At the PBE+D3(BJ) level, ordered Mg0.5Hg0.5Br2 in #115 shows a ρ_calc of 4.677 g/cc, an average nearest-neighbor distance ⟨d_NN⟩ of 2.592 Å and an avg. NN distance at the Br site (2 neighbors) of 2.592 Å.